First-principles data

A (110)-oriented slab of ZnMgSr2 (thickness ≈ 14 Å, indices referred to the ordered cell, Hg substituted for the outermost Zn) was studied in DFT-PBEsol, where its work function equals 2.82 eV.

The (100) surface of Pt5Sn (C2/m) (4.2 Å film) was studied in HISS, where its work function equals 5.00 eV.

Within DFT-PBEsol, a tetragonal RhNb4Ta3(110) slab (P4/mmm, #123) (9.2-Å-thick slab) is found to have a work function of 4.62 eV.

a monoclinic Nb2O2F3(001) slab (C2/c, #15) (8.1-Å-thick slab) was studied in r²SCAN+rVV10, where its work function equals 3.76 eV.